GaNi2Lu6 (Immm), relaxed using the r2SCAN functional, a the shortest axis and c the longest | r2SCAN + Boltzmann transport with a constant mean free path (remark: this method missed its lab check; a component's sign depends on the scattering that is assumed; the bands' parts of the mean Hall coefficient nearly cancel, so unequal scattering could change even its sign) | ordinary low-field Hall coefficient RH for B ∥ a at 295 K (negative for electrons) -5.04 ×10⁻¹⁰ m³/C | ordinary Hall coefficient R0 at 295 K in a weak field parallel to b (negative for electron-like carriers) 15.4 ×10⁻¹⁰ m³/C | low-field ordinary RH (295 K, H ∥ c) -0.525 ×10⁻¹⁰ m³/C | orientationally averaged weak-field ordinary Hall coefficient at 295 K 3.27 ×10⁻¹⁰ m³/C
PdMgLiSb (F-43m) | PBEsol + Boltzmann transport with electron-phonon scattering (remark: the same calculation in r2SCAN missed its lab check on Hall coefficients for a constant mean free path; the lattice has imaginary phonons at 295 K in one or more functionals) | 295 K ordinary Hall coeff. (low field, − for electrons, + for holes) 19.0 ×10⁻¹⁰ m³/C | μ_Hall (T = 295 K, e-ph scattering only) 41 cm²/Vs
Rh3LaB2 (P6/mmm), r²SCAN geometry | PBEsol + Boltzmann transport with a constant mean free path (remark: the same calculation in r2SCAN missed its lab check; so anisotropic that a polycrystal's value can lie far from the mean) | ordinary low-field Hall coefficient RH for B ∥ a at 295 K (negative for electrons) 2.14 ×10⁻¹⁰ m³/C | low-field ordinary RH (295 K, H ∥ c) 6.47 ×10⁻¹⁰ m³/C | orientationally averaged weak-field ordinary Hall coefficient at 295 K 3.58 ×10⁻¹⁰ m³/C
SrAu5 (P6/mmm), r2SCAN structure | r2SCAN + Boltzmann transport with a constant relaxation time (remark: this method missed its lab check on Hall coefficients for a constant mean free path) | ordinary low-field Hall coefficient RH for B ∥ a at 295 K (negative for electrons) -0.276 ×10⁻¹⁰ m³/C | low-field ordinary RH (295 K, H ∥ c) -1.92 ×10⁻¹⁰ m³/C | orientationally averaged weak-field ordinary Hall coefficient at 295 K -0.824 ×10⁻¹⁰ m³/C